Computed values

Task: estimate the r2SCAN result for Ge2Sr3Zn3 [Cmcm, orthorhombic].
Answer: states at the Fermi level per eV per atom of its element (Sr 4d) 0.49, states at the Fermi level per eV per atom of its element (Zn 3d) 0.006, states at the Fermi level per eV per atom of its element (Ge 4s) 0.009 and states at the Fermi level per eV per atom of its element (Ge 4p) 0.29